Calculated properties

At the PET-OMat-S (machine-learned potential) level, In4GaPAs4 in R3m (+1.5% biaxial strain in the (0001) plane) shows a lowest q = 0 optical phonon frequency ν$_{opt}$ (minus sign if imaginary) of 33.57 cm⁻¹. According to r2SCAN, Al$_3$InSbAs$_3$ in P3m1 (biaxially strained by +3% in the (10$\bar{1}$0) plane, cell otherwise fixed) has a lowest q = 0 optical phonon frequency ν$_{opt}$ (minus sign if imaginary) of 43.60 cm⁻¹.